triclinic C$_{16}$H$_{11}$BrO (space group #1) was studied in HSE06+D3, where its theoretical E$_{g}$^dir equals 3.168 eV and its hole conductivity effective mass (directional harmonic mean) equals 3.054 m_e.
Within HSE06+D3(BJ), hexagonal TaS$_{2}$ (tantalum disulfide) (space group #187) is found to have a theoretical band gap of 0.00 eV.
CS2 (space group Cmce) (+1.5% biaxial strain in the (010) plane) was studied in LDA (remark: doubtful: it relaxed to a cell whose proportions differ from the given one's by over 8%), where its cell volume per atom equals 22.2 Å³ per atom.
Within r²SCAN+D3(BJ), monoclinic MgAs$_{4}$Se$_{8}$ (space group #12) (remark: doubtful: the cells may differ in a second way, such as a distortion that only some of them made, so their differences needn't come from the stated change) is found to have a density of states within about 0.4 eV of the Fermi energy of 0.277 states/eV per atom.